DFT results

Within HISS, a Si vacancy near the interface of SiO2 on Si(001) under 1.5% biaxial tension (7.6 Å into Si from interface 1, 4-fold Si-coordinated site) (remark: one site in one model; shallow levels aren't counted) is found to have a stable charge with the Fermi level at the VBM of Si of 1 e and a stable charge with the Fermi level at the CBM of Si of -1 e.